LaO6Sn2 in I-42m by DFT-PBEsol -> mean atomic volume 14.3 Å^3/atom
Nb3Ti in Fm-3m by DFT-r2SCAN -> mean atomic volume 17.7 Å^3/atom